Computed values

## RhV [Cmmm], (100) facet, 11.5 Å slab
HISS results
average DOS within approximately ±0.2 eV of the Fermi level: 0.512 states/eV per atom

## MgZnO2 [Pna21], (100) surface, 5.7 Å film
BEEF-vdW results
IP: 5.9 eV

## Hf4ZnGaN2 [P-6m2], neutral Hf vacancy (site 2 of 2), 32-atom cell, from the pure elements
vdW-DF3-opt1 results
remark: doubtful: it includes the strain energy of another functional's geometry
ΔEf: 3.5 eV

## Li2PtF6 [P42/mnm]
PBEsol results
unit-cell edge length a: 4.647 Å
length of lattice vector c: 9.175 Å
ρ_calc: 5.414 g/cc
average nearest-neighbor distance: 1.960 Å
shortest interatomic distance d_min: 1.944 Å
expt.: a = 4.65, c = 9.14 Å (trirutile); Li2PtF6 (Na2SnF6 type, P21/c): density 5.41 g/cm³ (X-ray)

## MnMoV2 [P4/mmm], copper on the manganese site (Cu_Mn), 1 in every 8 substituted
r2SCAN+rVV10 results
average DOS within approximately ±0.4 eV of the Fermi level: 0.652 states/eV per atom

## Cs2Te3 [Immm], neutral native cesium interstitial (Cs_i), 35-atom host supercell, Cs-rich regime
r2SCAN+rVV10 results
remark: doubtful: it includes the strain energy of another functional's geometry
ΔEf: 0.1 eV

## La2Rh3GaSi4 [P-4m2], neutral Si vacancy (site 2 of 3), 30-atom cell, from the pure elements
r2SCAN+SOC results
remark: doubtful: it includes the strain energy of another functional's geometry
ΔEf: 2.0 eV

## Hf3TiSe5Te3 [P3m1], Cl substituting for Se (site 5 of 5), 5% Cl
v2-sregTM results
average DOS within approximately ±0.4 eV of the Fermi level: 0.348 states/eV per atom

## La2Ni2Ga [C2/c]
MACE-MPA-0 (machine-learned potential) results
mean atomic volume: 21 Å^3/atom

## In2PSb [P3m1], neutral Sb vacancy (site 1 of 3), 36-atom cell
PBEsol results
mean outward relaxation of the nearest neighbours around the defect: -0.558 Å
maximum displacement of a host atom from its unrelaxed position: 1.067 Å

## AgCl6CoRb2 [Fm-3m], oxygen on the chlorine site (O_Cl), 1 in every 24 substituted
r2SCAN results
mean dopant–nearest-neighbour distance: 1.623 Å

## Al3RhRu2 [P4/mmm]
r2SCAN-L results
average DOS within approximately ±0.2 eV of the Fermi level: 0.633 states/eV per atom

## scheelite-type YVO4 [I41/a], Ru substituting for V, 1 in 4
r2SCAN+D3(BJ)-ATM results
total spin magnetic moment of the cell: 1 μB
highest spin magnetic moment among all atomic sites: 0.513 μB

## PS6SbSn [R3], lead on the antimony site (Pb_Sb), 1 in every 4 substituted
LDA results
remark: doubtful: it includes the strain energy of another functional's geometry
substitution energy E_sub: -0.1 eV

## K2NbO6Sn [Fm-3m], gallium on the tin site (Ga_Sn), 1 in every 4 substituted
r2SCAN+SOC results
average DOS within approximately ±0.4 eV of the Fermi level: 0.577 states/eV per atom

## Mo11V [Immm], (001) facet, 19.8 Å slab
r2SCAN+D3(BJ) results
γ_surf: 3.5 J/m2

## NbNiPZr [P2_1/m], (010) facet, 7.1 Å slab
LDA results
average DOS within approximately ±0.2 eV of the Fermi level: 1.020 states/eV per atom

## Br6InNaSr2 [R3], neutral strontium vacancy defect (Vac_Sr) (site 1 of 2), 30-atom simulation cell, with respect to the elemental phases
SCAN results
remark: doubtful: it includes the strain energy of another functional's geometry
ΔEf: 5.4 eV

## La4Te7 [Cmm2], neutral lanthanum vacancy defect (Vac_La), 33-atom host supercell, La-rich regime
PBEsol results
remark: doubtful: it relaxed to a cell whose proportions differ from the given one's by over 8%
ΔEf: 4.9 eV

## FeGaV2 [Ama2], (110) facet, 3.7 Å slab
HSE06 results
work function φ: 4.3 eV

## F7FeNa2Ni [Imma], indium on the nickel site (In_Ni), 1 in every 4 substituted
GAM results
remark: not the ground state
theoretical largest eigenvalue gap in the neighborhood of the Fermi level: 0.370 eV
theoretical energy of the lowest unoccupied state relative to the highest occupied state: 0.000 eV

## C8Nb10ScTa5 [Cm], distant pair
r2SCAN results
average DOS within approximately ±0.4 eV of the Fermi level: 0.435 states/eV per atom

## Ge8Se7Sn [P1], closely spaced dopants
LDA results
remark: doubtful: it includes the strain energy of another functional's geometry
defect pairing energy (negative when pairing is favourable): -0.506 eV

## AgBaGe2Mg [I-4m2]
r2SCAN results
average DOS within approximately ±0.4 eV of the Fermi level: 0.272 states/eV per atom